Relaxed structures from a DFT study of these cases:
- a Ga dangling bond (backed by three As) with added F near the interface of HfO2 on GaAs(110)
- a Ga dangling bond (backed by three As) near the interface of HfO2 on GaAs(110)

They can include metastable forms and reference structures, such as a clean host or a free molecule. Learned potentials proposed many of the starting structures, and made any amorphous part.

A periodic cell (As48FGa48H3Hf39O78), relaxed in r2SCAN:
217
Lattice="11.3358 0 0 0 12.0234 0 -0.0142 0.5917 27.5038" pbc="T T T"
As 7.069 0.139 0.013
Ga 8.213 2.314 0.098
As 1.272 0.129 0.319
As 6.906 4.416 0.293
Ga 2.864 2.066 0.437
As 1.367 4.057 0.438
Ga 8.711 10.409 0.503
Ga 8.534 6.184 0.64
Ga 2.667 10.171 0.6
As 1.282 8.111 0.716
As 7.372 8.339 0.658
Ga 2.632 6.069 0.805
Ga 5.88 0.181 2.221
As 9.846 2.175 2.197
Ga 0.052 0.23 2.422
As 4.337 2.111 2.418
Ga 5.69 4.173 2.424
As 4.345 10.232 2.381
Ga 0.019 4.071 2.461
As 4.346 6.206 2.499
Ga 5.735 8.23 2.506
As 9.998 6.127 2.561
As 9.995 10.249 2.568
Ga 11.285 8.197 2.716
Ga 8.562 2.123 4.311
As 7.125 0.134 4.373
As 1.485 0.175 4.441
As 1.516 4.111 4.416
As 7.124 4.113 4.427
Ga 2.921 10.202 4.422
Ga 2.973 2.122 4.454
Ga 2.903 6.147 4.493
Ga 8.525 6.114 4.502
As 7.157 8.158 4.489
Ga 8.544 10.188 4.518
As 1.517 8.172 4.564
As 9.985 2.112 6.345
Ga 0.092 4.101 6.409
As 4.317 10.14 6.448
Ga 5.755 12.128 6.408
As 4.342 2.099 6.482
Ga 5.751 4.101 6.464
As 4.341 6.112 6.485
As 10.005 6.109 6.454
Ga 0.079 8.126 6.544
Ga 5.735 8.134 6.468
As 10.009 10.133 6.493
Ga 0.082 12.147 6.469
Ga 8.596 2.076 8.373
As 1.531 4.079 8.395
As 7.181 8.099 8.447
As 7.189 12.085 8.409
Ga 2.925 2.064 8.48
As 7.171 4.079 8.469
Ga 2.933 6.088 8.493
Ga 8.599 6.081 8.453
As 1.521 8.085 8.524
Ga 2.904 10.117 8.468
Ga 8.621 10.092 8.507
As 1.483 12.108 8.506
As 10.062 2.048 10.353
Ga 0.157 4.037 10.393
As 10.047 6.027 10.427
Ga 5.715 8.117 10.399
Ga 5.759 12.062 10.4
As 4.335 2.029 10.485
Ga 5.71 4.061 10.461
As 4.332 6.087 10.514
As 10.096 10.025 10.506
As 4.284 10.097 10.49
Ga 0.156 8.011 10.562
Ga 0.138 12.06 10.588
Ga 8.563 2.135 12.255
Ga 8.516 6.063 12.321
As 7.172 8.084 12.339
As 7.346 12.043 12.286
As 1.622 3.957 12.362
As 7.109 4.059 12.461
Ga 8.678 10.025 12.483
Ga 3.04 1.922 12.586
Ga 3.002 5.963 12.611
As 1.551 7.981 12.618
Ga 2.943 10.011 12.598
As 1.51 12.031 12.697
As 10.066 2.22 14.171
Ga 0.077 4.348 14.165
Ga 5.709 7.761 14.244
Ga 5.923 11.78 14.163
As 9.821 6.114 14.318
Ga 11.223 8.115 14.441
Ga 5.741 3.87 14.536
As 4.396 9.91 14.547
As 4.478 1.757 14.57
As 4.285 5.871 14.737
As 9.887 10.133 14.659
Ga 11.223 12.181 14.651
H 9.052 2.2 15.299
F 7.252 7.006 15.285
O 1.131 4.89 15.536
O 6.638 11.403 15.911
O 7.056 3.841 16.057
O 0.33 7.98 16.366
O 0.12 0.782 16.507
Hf 8.23 5.476 16.48
Hf 4.428 11.863 16.741
Hf 1.548 6.22 16.828
O 9.6 4.098 16.892
O 8.249 8.673 17.304
Hf 10.286 9.259 17.343
O 3.065 1.18 17.471
O 6.463 6.191 17.495
O 2.708 10.753 17.482
O 5.692 1.131 17.559
Hf 10.484 2.513 17.597
O 3.169 7.458 17.55
Hf 7.273 10.519 17.552
O 2.877 4.873 17.679
Hf 6.773 2.669 17.764
O 5.222 10.247 17.849
O 9.214 11.006 17.81
O 5.056 3.79 17.926
O 8.66 1.752 18.097
Hf 4.575 5.903 18.056
Hf 1.296 12.237 18.064
O 1.12 2.571 18.216
O 0.423 5.648 18.265
Hf 3.197 3.002 18.418
O 8.814 6.166 18.362
Hf 3.536 9.226 18.489
O 0.229 10.384 18.536
Hf 7.318 7.502 18.833
O 10.458 8.101 19.048
O 10.907 1.014 19.182
O 5.124 7.692 19.224
O 7.136 11.77 19.315
Hf 9.143 12.139 19.524
Hf 10.492 6.091 19.611
O 7.281 9.351 19.558
O 7.074 3.331 19.733
O 10.389 3.585 19.681
O 2.062 9.058 19.911
O 1.942 0.764 19.997
O 4.329 2.183 20.098
O 2.258 3.798 20.09
O 4.807 5.258 20.054
O 4.067 10.461 20.247
Hf 0.691 2.499 20.422
Hf 0.055 9.315 20.361
Hf 6.124 10.573 20.639
O 7.202 6.927 20.781
Hf 8.733 3.525 20.934
O 9.973 10.748 20.93
Hf 5.462 3.521 21.037
O 8.774 1.415 21.071
O 9.282 5.449 21.124
O 0.588 6.472 21.074
Hf 5.191 6.879 21.239
Hf 3.433 0.658 21.29
O 3.233 7.148 21.492
Hf 2.215 5.239 21.557
O 5.391 12.229 21.608
O 9.99 8.181 21.652
Hf 3.043 9.243 21.765
O 5.239 8.916 21.852
O 0.119 1.377 22.085
O 0.851 3.786 22.129
O 7.171 4.438 22.147
O 1.042 9.062 22.24
O 4.034 4.335 22.315
O 7.447 10.897 22.294
O 2.846 1.937 22.649
Hf 8.107 6.378 22.575
O 3.03 11.13 22.628
Hf 9.155 9.71 22.702
O 5.898 2.4 22.769
Hf 9.65 1.027 22.902
O 9.304 3.142 22.879
Hf 0.157 7.345 23.041
O 5.842 6.599 23.171
O 7.708 8.37 23.304
O 1.736 5.983 23.384
Hf 6.233 12.35 23.406
O 9.939 6.14 23.558
Hf 0.929 2.514 23.75
O 10.014 11.244 23.768
Hf 5.764 8.73 23.895
O 3.504 8.861 23.936
Hf 4.188 3.119 24.025
Hf 7.553 3.275 24.011
O 7.882 1.221 24.055
O 10.191 8.693 24.172
O 5.506 10.68 24.301
O 4.585 1.032 24.528
O 7.771 5.426 24.485
O 10.696 1.542 24.636
Hf 3.396 11.475 24.601
O 1.699 12.526 24.702
O 3.977 5.127 24.817
O 2.382 3.303 24.883
O 0.148 4.32 24.887
O 5.898 3.629 25.055
Hf 5.79 5.774 25.209
O 0.843 7.363 25.158
Hf 9.773 5.169 25.334
Hf 1.997 5.344 25.288
O 0.936 9.953 25.328
Hf 11.288 11.749 25.406
O 5.673 7.718 25.56
Hf 2.525 8.609 25.662
O 8.788 3.452 25.777
Hf 10.701 8.646 26.061
O 3.411 10.363 26.324
O 3.085 6.848 26.422
O 9.734 6.834 26.552
O 10 10.509 26.597
H 3.902 2.624 26.78
H 6.462 8.884 26.962

A periodic cell (As48FGa48H3Hf39O78), relaxed in HSE06:
217
Lattice="11.3358 0 0 0 12.0234 0 -0.0142 0.5917 27.5038" pbc="T T T"
As 7.052 0.141 0.011
Ga 8.208 2.307 0.099
As 1.253 0.129 0.311
As 6.901 4.408 0.292
Ga 2.843 2.064 0.442
As 1.346 4.059 0.449
Ga 8.696 10.401 0.473
Ga 8.521 6.185 0.635
Ga 2.655 10.174 0.583
As 1.276 8.108 0.724
As 7.345 8.335 0.651
Ga 2.623 6.064 0.805
Ga 5.857 0.2 2.213
As 9.819 2.193 2.193
Ga 0.021 0.245 2.407
As 4.311 2.13 2.426
Ga 5.666 4.191 2.417
As 4.319 10.254 2.375
Ga 11.325 4.093 2.466
As 4.325 6.225 2.508
Ga 5.711 8.252 2.505
As 9.97 6.148 2.569
As 9.962 10.264 2.555
Ga 11.259 8.216 2.712
Ga 8.527 2.161 4.302
As 1.444 0.214 4.431
As 7.091 0.173 4.369
As 1.48 4.152 4.422
As 7.089 4.15 4.428
Ga 2.884 10.242 4.404
Ga 2.935 2.16 4.454
Ga 2.869 6.188 4.494
Ga 8.487 6.153 4.505
As 7.121 8.197 4.498
Ga 8.51 10.225 4.51
As 1.482 8.212 4.565
As 9.941 2.173 6.338
Ga 5.711 0.163 6.398
Ga 0.046 4.162 6.41
As 4.274 10.198 6.431
Ga 0.036 0.182 6.456
As 4.294 2.157 6.489
Ga 5.702 4.16 6.458
As 4.297 6.173 6.494
As 9.954 6.168 6.468
Ga 0.033 8.182 6.541
Ga 5.692 8.193 6.478
As 9.963 10.191 6.493
Ga 8.533 2.163 8.352
As 1.481 4.165 8.401
Ga 2.852 10.192 8.438
As 7.134 12.164 8.405
Ga 2.869 2.143 8.485
As 7.107 4.159 8.473
Ga 2.89 6.167 8.506
Ga 8.535 6.161 8.464
As 1.47 8.159 8.524
As 7.12 8.181 8.476
Ga 8.567 10.169 8.507
As 1.431 12.184 8.492
As 10.007 2.167 10.317
Ga 0.106 4.156 10.399
Ga 5.656 8.209 10.441
Ga 5.693 12.157 10.39
As 4.259 2.121 10.506
Ga 5.645 4.144 10.468
As 9.966 6.133 10.455
As 4.277 6.177 10.544
As 10.043 10.121 10.503
As 4.213 10.191 10.463
Ga 0.055 12.181 10.549
Ga 0.096 8.1 10.555
Ga 8.535 2.216 12.228
Ga 8.4 6.164 12.334
As 7.299 12.136 12.26
As 1.54 4.105 12.391
As 7.076 8.205 12.427
As 7.07 4.129 12.458
Ga 8.626 10.108 12.479
Ga 2.757 10.191 12.478
Ga 2.963 2.068 12.62
As 1.485 8.079 12.613
Ga 2.986 6.072 12.675
As 1.377 12.199 12.661
Ga 5.83 11.973 14.108
As 9.999 2.304 14.176
Ga 11.295 4.461 14.194
Ga 5.473 8.178 14.28
As 9.662 6.259 14.374
As 4.146 10.21 14.417
Ga 11.187 8.195 14.454
As 4.419 1.933 14.605
Ga 5.791 3.975 14.579
As 9.793 10.198 14.682
Ga 11.142 12.243 14.659
As 4.382 6.042 14.776
H 8.936 2.311 15.249
O 1.117 5.034 15.457
F 6.54 8.691 15.848
O 6.536 11.502 15.837
O 7.14 3.825 16.101
O 0.391 8.013 16.326
O 0.128 0.778 16.51
Hf 8.375 5.378 16.605
Hf 4.44 11.878 16.742
Hf 1.605 6.246 16.832
O 9.742 4.061 16.894
Hf 7.237 10.169 17.143
O 8.509 8.357 17.299
O 6.557 6.215 17.377
Hf 10.35 9.192 17.372
O 3.057 1.179 17.465
O 2.716 10.745 17.512
O 5.652 1.14 17.608
Hf 10.547 2.427 17.608
O 2.925 4.866 17.647
O 3.22 7.453 17.562
O 5.234 10.253 17.744
O 9.067 10.845 17.742
Hf 6.797 2.61 17.789
O 5.103 3.791 17.901
O 8.693 1.7 18.037
Hf 4.648 5.88 17.998
Hf 1.322 12.219 18.09
O 1.156 2.541 18.237
O 0.461 5.669 18.244
Hf 3.24 2.995 18.412
O 8.824 5.99 18.513
Hf 3.584 9.229 18.486
O 0.185 10.411 18.576
Hf 7.367 7.432 18.837
O 10.562 8.04 19.076
O 10.916 0.996 19.176
O 5.193 7.613 19.193
O 7.204 9.366 19.25
Hf 9.109 12.052 19.419
O 7.145 11.872 19.48
O 7.113 3.274 19.733
O 10.443 3.589 19.698
Hf 10.566 6.022 19.657
O 2.087 9.072 19.904
O 1.968 0.732 20.004
O 4.904 5.22 20.026
O 4.352 2.17 20.096
O 2.285 3.786 20.082
O 4.146 10.386 20.205
Hf 0.72 2.472 20.429
Hf 0.077 9.299 20.387
Hf 6.201 10.565 20.577
O 7.258 6.984 20.811
Hf 8.772 3.487 20.929
O 9.94 10.692 20.911
O 8.893 1.395 21.015
Hf 5.505 3.491 21.04
O 0.63 6.413 21.114
O 9.322 5.414 21.172
Hf 5.232 6.842 21.223
Hf 3.463 0.65 21.297
O 3.275 7.107 21.464
Hf 2.256 5.197 21.584
O 5.382 12.147 21.626
O 10.036 8.155 21.667
Hf 3.086 9.21 21.746
O 5.256 8.864 21.852
O 0.179 1.345 22.092
O 0.897 3.746 22.139
O 7.201 4.397 22.137
O 1.085 9.015 22.236
O 4.082 4.308 22.313
O 7.456 10.824 22.291
Hf 8.143 6.339 22.592
O 3.035 11.102 22.588
O 2.883 1.919 22.657
Hf 9.179 9.677 22.709
O 5.925 2.352 22.764
Hf 9.686 0.995 22.855
O 9.323 3.094 22.87
Hf 0.187 7.317 23.057
O 5.882 6.559 23.159
O 7.746 8.332 23.33
O 1.781 5.968 23.403
Hf 6.256 12.296 23.397
O 9.965 6.126 23.594
O 10.043 11.218 23.744
Hf 0.963 2.47 23.758
Hf 5.8 8.699 23.875
O 3.511 8.884 23.946
O 7.915 1.174 24.02
Hf 4.217 3.077 24.026
Hf 7.586 3.224 24.011
O 10.225 8.671 24.175
O 5.53 10.642 24.311
O 4.603 0.981 24.508
O 7.803 5.374 24.485
O 10.721 1.505 24.617
Hf 3.419 11.415 24.573
O 1.721 12.477 24.696
O 4.003 5.087 24.829
O 2.412 3.273 24.884
O 0.175 4.296 24.899
O 5.927 3.594 25.041
Hf 5.816 5.74 25.191
O 0.856 7.338 25.172
Hf 2.02 5.309 25.296
O 0.942 9.921 25.344
Hf 9.799 5.142 25.353
Hf 11.3 11.721 25.39
O 5.688 7.68 25.535
Hf 2.532 8.585 25.667
O 8.809 3.422 25.79
Hf 10.71 8.623 26.065
O 3.406 10.346 26.324
O 3.09 6.825 26.431
O 9.731 6.818 26.562
O 9.993 10.49 26.583
H 3.903 2.619 26.801
H 6.434 8.849 26.957
